First-principles data

We ran r2SCAN+rVV10 on orthorhombic SbB3O6 (P2_12_12_1) and found that its density is 3.34 g/cm3, its E_compound − E_competing phases is 70 meV/atom and its cohesive energy per atom is 6.13 eV/atom.